Computed values

Ba$_{2}$Bi$_{2}$S$_{5}$ (space group C2/m, no. 12) was studied in MACE-MPA-0 (machine-learned potential), where its incompressibility equals 47 GPa.
Within PET-OMat-S (machine-learned potential), Nb2CuC (space group P63/mmc) is found to have an incompressibility of 160 GPa.
La$_{2}$Co$_{4}$SiGeN$_{2}$ (space group Amm2, no. 38) was studied in r2SCAN, where its incompressibility equals 147 GPa.
La$_{2}$AgAs$_{2}$S (space group C2/m, no. 12) was studied in SevenNet-0 (machine-learned potential), where its incompressibility equals 58 GPa.
Cs$_{2}$CaI$_{2}$Cl$_{2}$ (space group I4/mmm, no. 139) was studied in PET-MAD-S 1.6 (machine-learned potential), where its incompressibility equals 13 GPa.
Within PBEsol, Ti$_{4}$VGe$_{3}$ (space group I4/mcm, no. 140) is found to have an incompressibility of 155 GPa.
Cu4Sb4SeS3Te4 (space group Pm) was studied in MACE-MPA-0+D3(BJ) (machine-learned potential), where its incompressibility equals 42 GPa.
Within PBEsol, tI32-BaGe$_{3}$ is found to have an incompressibility of 52 GPa.
Within PET-OMAD-S (machine-learned potential), Na$_{2}$LaSbS$_{4}$ (space group P2/m, no. 10) is found to have an incompressibility of 29 GPa.
Ca$_{4}$Mg$_{2}$Co$_{3}$Rh (space group C2, no. 5) was studied in PBEsol, where its incompressibility equals 59 GPa.
Within PBEsol, MgHg$_{2}$S$_{3}$ (space group Cmc2$_{1}$, no. 36) is found to have an incompressibility of 59 GPa.
Bi$_{3}$SbO$_{2}$S$_{4}$ (space group Cm, no. 8) was studied in MACE-MPA-0 (machine-learned potential) (remark: doubtful: it relaxed to a cell whose proportions differ from the given one's by over 8%), where its incompressibility equals 33 GPa.
TiTaWAl (space group F-43m) was studied in EAM (force field), where its incompressibility equals 154 GPa.
Experiment gives ZrW2O8 (cubic, P213) a bulk modulus of 72.5 GPa. Within HSE06+D3, ZrW$_{2}$O$_{8}$ (space group P$\bar{3}$m1, no. 164) (remark: doubtful: the cell is unstable against strain in DFT) is found to have an incompressibility of 35 GPa.
Co2Pt5Ni3 (space group C2/m) was studied in PBEsol, where its incompressibility equals 253 GPa.
B2Al3In3Sb4As4 (space group C2) was studied in PET-OMat-S (machine-learned potential), where its incompressibility equals 58 GPa.